Calculated properties

Within PET-OMat-S (machine-learned potential), Ge5Si [P3m1, trigonal] is found to have a formation energy from the elements of 0.01 eV atom⁻¹.
When AlAs (F-43m) is measured, the ionisation energy is 6 eV. Within PBE, the zinc-blende aluminium arsenide (110) surface (8.1 Å thick film) is found to have a VBM depth below vacuum of 5.36 eV.